DFT results

- parallel bilayer of SnS2 on GaS midway between AbbA BcA and AbbA CaB stacking, sites lettered from the bottom, anions in capitals, strained to a common lattice: rev-vdW-DF2 in Quantum ESPRESSO on VASP's geometries (remark: not checked against measurements; sensitive to the choice of valence shells) energy relative to AbbA BcA stacking 15.41 meV per unit cell
- single-layer PtSe<sub>2</sub> stacked on single-layer GaSe in the parallel AbbA CaB arrangement, sites lettered from the bottom, anions in capitals, strained to a common lattice: rev-vdW-DF2 (remark: not checked against measurements; sensitive to the choice of valence shells) energy relative to AbbA BcA stacking -1.24 meV per unit cell, interlayer spacing between the facing atomic planes 3.061 Å
- single-layer PtS<sub>2</sub> stacked on single-layer GaS in the parallel AbbA CaB arrangement, sites lettered from the bottom, anions in capitals, strained to a common lattice: LDA (remark: not checked against measurements) energy relative to AbbA BcA stacking 5.01 meV per unit cell, interlayer spacing between the facing atomic planes 2.875 Å, electrostatic potential step (vacuum above minus below) -110.2 mV, interlayer shear mode of rigid layers 18.5 cm-1, interlayer breathing mode of rigid layers 30.8 cm-1